DFT results

Formula, Case, Theory, Remark, Result
OH-terminated α-cristobalite SiO2(101) with 4.9 single Si-OH groups per nm², "band of the wag of NH2 bonded to Hf (one mode per cell) at the reacting site after the step O-HfI3* + NH3 → O-HfI2(NH2)* + HI (earlier: HfI4 binds at O-H and loses I as HI), 1.6 nm² cell", rev-vdW-DF2, "not checked against measurements; the product may have lower forms; less sure, as it couples to atoms that were held", IR intensity per cell from the dynamic dipole normal to the surface 28 km/mol
Si(110) covered with hydrogen except at the reacting site, "band of the rock of GeH2 bonded to Ge and Si (mixed with the rock of GeH3 bonded to Ge; one mode per cell) at the reacting site after the step Ge2H6(g) → Ge2H5* + H* (at two bonded surface atoms (bare Si and bare Si)), 1.3 nm² cell", rev-vdW-DF2, "not checked against measurements; the product may have lower forms; less sure, as it couples to atoms that were held", IR intensity per cell from the dynamic dipole normal to the surface 0.0 km/mol
β-Si3N4(0001) with surface densities of 6.0 nm⁻² for NH2 and 6.0 nm⁻² for NH, "band of the scissor of NH2 bonded to Si (mixed with the scissor of NH2 bonded to Hf; the lower in wavenumber of 2 such; one mode per cell) at the reacting site before the step N-HfCl(NH2)2* + NH3 → N-Hf(NH2)3* + HCl (earlier: HfCl4 binds at N-H and loses Cl as HCl, then NH3 replaces the grafted group's Cl with NH2, releasing HCl (twice)), 1.5 nm² cell", DFT-PBEsol, "not checked against measurements; rough, from few k-points", "IIR per cell (in-plane, x + y) 14 km/mol"
bare (0001)-oriented Ru, "band of the skeletal bend at N bonded to two C and two Ru (mixed with the antisymmetric Ru-N stretch of N bonded to two C and two Ru; skeletal bend at Ru bonded to N and 9 Ru; the lower in wavenumber of 2 such; one mode per cell) at the reacting site before the step SiMe3* → SiMe2* + Me* (earlier: SiMe3(NMe2) dissociates at its bond to NMe2), 1.0 nm² cell", r2SCAN+rVV10, not checked against measurements, IR intensity per cell from the dynamic dipole normal to the surface 0.0 km/mol
OH-terminated monoclinic HfO2(001) (7.6 bridging OH nm⁻²), "band of the bend of OH bonded to two Hf (the 3rd highest in wavenumber of 3 such; 3 modes per cell) at the reacting site before the step O-H* + MoO2Cl2 → O-MoO2Cl* + HCl, 1.1 nm² cell", DFT-PBEsol, "not checked against measurements; less sure, as it couples to atoms that were held; rough, from few k-points", "IIR per cell (in-plane, x + y) 240 km/mol"